{"compound": "O-site vacancy in amorphous quaternary In–Ga–Sn–O, In:Ga:Sn = 4:1:1", "system": "avg. over sites", "method": "DD-PBE0", "remark": "a learned potential made the glass; leaves out levels buried in the valence band, so may be too shallow; some of its traps are shallow in r2SCAN, and may ionise in a larger cell", "filled Kohn-Sham defect level relative to the conduction band minimum (charge 0) [eV]": -1.58}